| Formula | Space group | System | Functional | Computed energy gap [eV] | experiment |
|---|---|---|---|---|---|
| rocksalt NaCl | - | uniaxial strain ∥ [001]: +2% | DFT (LDA) | 4.9 | unstrained NaCl (NaCl structure, Fm-3m): band gap 8.5 eV (approximate value) |
| BiSb3SeTe5 | Cm | -2% (001) biaxial strain | HSE03 | 0.4 | - |
| Ta3Nb3Sn2 | Pmm2 | -1% uniaxial strain along [100] | DFT (LDA) | 0.0 | - |
| zinc-blende CdS | F-43m | - | DFT-HSE06 | 2.2 | band gap 2.42 eV (sphalerite, 298 K) |
| Se | P3_121 | -1.2% (0001) biaxial strain | HSE06@PBE | 0.9 | unstrained Se (hexagonal, P3121): band gap 1.74 eV (300 K) |
| RbNa5S6 (rubidium sodium sulfide) | Amm2 | - | DFT-HSE06 | 1.9 | - |
| cadmoselite (CdSe) | - | -1.6% (0001) biaxial strain | HSE06@PBE | 1.4 | unstrained CdSe (wurtzite, P63mc): band gap 1.73 eV |
| AsNbS4 | Cm | lattice parameters set to SbNbS4 values | DFT-r2SCAN | 0.3 | - |